slab model of the monoclinic ZrO2 (010) surface (P21/c, free-standing, 6 cation layers), with 2 H2O taken up on each face per 27 Å² cell by one-shot HSE06 on r2SCAN+rVV10 orbitals and geometries (remark: not checked against measurements; sensitive to the arrangement of H) → Δ(E_vac − E_VBM) relative to the bare film (bulk VBM, mean of the two faces) -2.01 eV
slab model of the monoclinic Hf0.5Zr0.5O2 (011) surface (P21/c, free-standing, 8 cation layers), Hf and Zr in alternate planes, with 1 HCl taken up on each face per 38 Å² cell by one-shot HSE06 on r2SCAN+rVV10 orbitals and geometries (remark: not checked against measurements; sensitive to the arrangement of H) → Δ(E_vac − E_VBM) relative to the bare film (bulk VBM, mean of the two faces) 1.68 eV
a free-standing (101) film of 6 cation layers cut from polar orthorhombic (Pca21) HfO2, polar axis c, with 1 × (OH⁻ added on the positive face and H⁺ added on the negative face) per 36 Å² cell by HSE06 on r2SCAN+rVV10 geometries (remark: not checked against measurements; the bare film is only metastable; sensitive to the arrangement of H) → Δ(E_vac − E_VBM) relative to the bare film (bulk VBM, mean of the two faces) -0.44 eV